Computed values

Compound, Space group, Case, Method, Result
TaMoPt4Si6, #6, under uniaxial strain of -0.8% in the [001] direction, DFT-PBE, cell parameter a 5.537 Å; b lattice parameter 3.567 Å; c-axis length 9.218 Å; theoretical density 11.18 g/cm3; avg. NN distance rNN 2.460 Å; d_min(Ta–first shell) 2.582 Å
TaTi3Se8, #164, "(0001) biaxial strain, ε = +1.2%", PBE+D3(BJ), relative change in the (0001) interplanar spacing -0.599 %
tetragonal lead titanium oxide, -, -, PET-OMat-S+D3(BJ) (machine-learned potential), minimum optical phonon frequency ω_min at the Γ point (imaginary modes negative) 94.53 1/cm
W7Mo, C2/m, +1.5% biaxial strain in the (001) plane, GFN1-xTB (tight binding), strain-induced change in total energy 10.59 meV/atom; mean biaxial stress (tension positive) 6.241 GPa